DFT (r2SCAN) predicts that Ga-site-doped GaN (P63mc, [Zr]/([Zr]+[Ga]) = 2.78%, N_Zr = 1.2×10²¹ cm⁻³) (periodic neutral impurities, r2SCAN lattice of the undoped host, spin-orbit coupling neglected) (remark: not checked against measurements) has a mean height above the valence-band top of the Zr d level resonant with the conduction band of 4.26 eV, a minimum energy E_min of the Zr d-derived band in the CB (vs. VBM) of 3.96 eV, an E_top − E_VBM for the Zr d level in the conduction band of 4.93 eV, a filling factor of the Zr d level inside the conduction band (CB) of 0.0 % and a Zr weight (Zr d level in CB) of 55 %.